| Compound | Space group | Method | Result |
|---|---|---|---|
| SrCaMnS3 | Pnma | r2SCAN meta-GGA | Ca quadrupolar coupling magnitude 1.87 MHz; frequency of the uppermost Ca NQR line 0.387 MHz; Mn-site Vzz 1.05 ×10²¹ V/m²; asymmetry parameter η of the Mn EFG tensor 0.29; Mn quadrupolar coupling magnitude 8.37 MHz; frequency of the uppermost Mn NQR line 2.47 MHz |
| InCr(BO₃)₂ | #148 | r2SCAN+U | Cr quadrupolar coupling magnitude 3.30 MHz; frequency of the uppermost Cr NQR line 1.65 MHz; B-site Vzz 2.79 ×10²¹ V/m²; asymmetry parameter η of the B EFG tensor 0.00; B quadrupolar coupling magnitude 2.74 MHz; frequency of the uppermost B NQR line 1.37 MHz |
| Ca3Mg3InGa2 | P-62m | r2SCAN meta-GGA | Mg quadrupolar coupling magnitude 3.12 MHz; frequency of the uppermost Mg NQR line 0.924 MHz; In-site Vzz 8.66 ×10²¹ V/m²; asymmetry parameter η of the In EFG tensor 0.00; In quadrupolar coupling magnitude 162 MHz; frequency of the uppermost In NQR line 26.9 MHz |
| Ac2MnScO6 | P4/mmm | r2SCAN+U | Sc quadrupolar coupling magnitude 15.1 MHz; frequency of the uppermost Sc NQR line 3.23 MHz; Ac-site Vzz 0.07 ×10²¹ V/m²; asymmetry parameter η of the Ac EFG tensor 0.00 |
| EuMoO₄Cl | #2 | r2SCAN meta-GGA | Cl quadrupolar coupling magnitude 10.7 MHz; frequency of the uppermost Cl NQR line 5.36 MHz |
| BiGa₂O₂(AsO₄) | #15 | r2SCAN meta-GGA | Ga quadrupolar coupling magnitude 30.3 MHz; frequency of the uppermost Ga NQR line 16.4 MHz; As-site Vzz -27.3 ×10²¹ V/m²; asymmetry parameter η of the As EFG tensor 0.39; As quadrupolar coupling magnitude 205 MHz; frequency of the uppermost As NQR line 105 MHz |
| K(NH₃)₂Cl | #15 | r2SCAN+rVV10 | N quadrupolar coupling magnitude 3.71 MHz; frequency of the uppermost N NQR line 2.91 MHz; Cl-site Vzz 0.80 ×10²¹ V/m²; asymmetry parameter η of the Cl EFG tensor 0.28; Cl quadrupolar coupling magnitude 1.59 MHz; frequency of the uppermost Cl NQR line 0.805 MHz |
| ScPtIn | #189 | r2SCAN meta-GGA | In quadrupolar coupling magnitude 147 MHz; frequency of the uppermost In NQR line 24.3 MHz |
| SrZrRh | P4/nmm | r2SCAN meta-GGA | Zr quadrupolar coupling magnitude 27.9 MHz; frequency of the uppermost Zr NQR line 8.36 MHz; Rh-site Vzz -4.14 ×10²¹ V/m²; asymmetry parameter η of the Rh EFG tensor 0.00 |
| ZrNiGe | #62 | r2SCAN meta-GGA | Ni quadrupolar coupling magnitude 7.69 MHz; frequency of the uppermost Ni NQR line 4.38 MHz; Ge-site Vzz 6.27 ×10²¹ V/m²; asymmetry parameter η of the Ge EFG tensor 0.06; Ge quadrupolar coupling magnitude 29.7 MHz; frequency of the uppermost Ge NQR line 4.96 MHz |
| MnNi₂Rh₃ | #65 | r2SCAN meta-GGA | Ni quadrupolar coupling magnitude 1.96 MHz; frequency of the uppermost Ni NQR line 0.984 MHz |
| TiMnRuGe | I-4m2 | r2SCAN meta-GGA | Mn quadrupolar coupling magnitude 24.3 MHz; frequency of the uppermost Mn NQR line 7.29 MHz; Ru-site Vzz 4.54 ×10²¹ V/m²; asymmetry parameter η of the Ru EFG tensor 0.00; Ru quadrupolar coupling magnitude 50.5 MHz; frequency of the uppermost Ru NQR line 15.1 MHz |
| CaMg₂Ru | #63 | r2SCAN meta-GGA | Mg quadrupolar coupling magnitude 7.43 MHz; frequency of the uppermost Mg NQR line 2.15 MHz; Ru-site Vzz -2.96 ×10²¹ V/m²; asymmetry parameter η of the Ru EFG tensor 0.85; Ru quadrupolar coupling magnitude 32.9 MHz; frequency of the uppermost Ru NQR line 8.93 MHz |
| Y₃GaAl₂ | #164 | r2SCAN meta-GGA | Al quadrupolar coupling magnitude 0.579 MHz; frequency of the uppermost Al NQR line 0.174 MHz |
| strontium metaantimonate (SrSb₂O₆) | #193 | r2SCAN meta-GGA | Sb quadrupolar coupling magnitude 51.8 MHz; frequency of the uppermost Sb NQR line 15.6 MHz; O-site Vzz -8.68 ×10²¹ V/m²; asymmetry parameter η of the O EFG tensor 0.90; O quadrupolar coupling magnitude 5.37 MHz; frequency of the uppermost O NQR line 1.44 MHz |
| Sr₂ZnIn | #123 | r2SCAN meta-GGA | Zn quadrupolar coupling magnitude 3.22 MHz; frequency of the uppermost Zn NQR line 0.967 MHz; In-site Vzz 7.43 ×10²¹ V/m²; asymmetry parameter η of the In EFG tensor 0.00; In quadrupolar coupling magnitude 139 MHz; frequency of the uppermost In NQR line 23.1 MHz |